DFT results

Compound; Symmetry; Functional; Remark; Magnetization M [Bohr magnetons per atom]; expt.
monoclinic NiCu₂F₈; P2₁, no. 4; r²SCAN+U; -; 0.00; -
CdCoS2; R3m; DFT-HSE06; -; 0.00; -
hexagonal Fe₆NaP₄; P-6m2, no. 187; DFT-r2SCAN; the magnetic order is undecided; 0.01; -
orthorhombic Pt₈CrW₃; Pmmm, no. 47; DFT-r2SCAN; -; 0.00; -
YCr2As3; R-3c; r²SCAN+rVV10; the magnetic order is undecided; 1.02; -
tetragonal V₂HfC; P4/nmm, no. 129; DFT-r2SCAN; -; 0.00; -
CsHgBr3; R-3c; r²SCAN+rVV10; -; 0.00; -
tetragonal dicopper sulfide; -; r²SCAN+rVV10; -; 0.00; -
orthorhombic Cu₂BaO₃; Pnma, no. 62; r²SCAN+U; -; 0.00; -
Cs2KAgF6; Fm-3m; DFT-r2SCAN; -; 0.00; -
monoclinic ScSb₃Te₆; P2₁/c, no. 14; r²SCAN+rVV10; -; 0.00; -
orthorhombic CaLi₂C₄; Pnma, no. 62; DFT-r2SCAN; -; 0.00; -
orthorhombic ZrNaON; Pmmn, no. 59; r²SCAN+rVV10; -; 0.00; -
monoclinic ReAlO₄; C2/m, no. 12; DFT-HSE06; -; 0.00; -
alpha-dicobalt diphosphate; -; r²SCAN+U; -; 0.00; -
hexagonal Nb₃S₄; P6₃mc, no. 186; r²SCAN+rVV10; -; 0.00; -
tetragonal ThCuNTe; P4/nmm, no. 129; DFT-r2SCAN; -; 0.00; -
trigonal CaSO₄ (anhydrous calcium sulfate); P-3, no. 147; DFT-r2SCAN; -; 0.00; -
PrZrCl7; P21/c; r²SCAN+rVV10; 4f moments left out; 0.00; -
orthorhombic Fe₅Si₃; Cmmm, no. 65; DFT-r2SCAN; -; 0.00; Fe5Si3 (D8_8 (Mn5Si3 type), P63/mcm): saturation moment per atom = 0.606 μB (0 K)
monoclinic CrAl₂Cu₃O₆; C2/m, no. 12; r²SCAN+U; -; 0.00; -
monoclinic Al₁₂Ni₇Na₉O₃₆; C2/m, no. 12; DFT-r2SCAN; the magnetic order is undecided; 0.02; -
cubic NbMn₂Si; Fm-3m, no. 225; DFT-r2SCAN; -; 0.25; -
orthorhombic MgGeP₂ (magnesium germanium diphosphide); Pna2₁, no. 33; DFT-r2SCAN; -; 0.00; -
LiCaGe3; P-3m1; DFT-PBEsol; -; 0.00; -
hexagonal LiAt (lithium astatide); P6₃mc, no. 186; r²SCAN+rVV10; -; 0.00; -
monoclinic CrMgCuTe₃; C2/m, no. 12; r²SCAN+rVV10; the magnetic order is undecided; 0.00; -
ScW2Ge; I41/amd; DFT-r2SCAN; -; 0.00; -
MgZn2O3; I4/mmm; DFT-r2SCAN; -; 0.00; -
SrCa4Si2; Cm; DFT-r2SCAN; the magnetic order is undecided; 0.02; -
rhombohedral MoMn₃O₆; R-3, no. 148; DFT-r2SCAN; -; 0.00; -
monoclinic Au₂Co₂Se₅; Pm, no. 6; r²SCAN+rVV10; the magnetic order is undecided; 0.18; -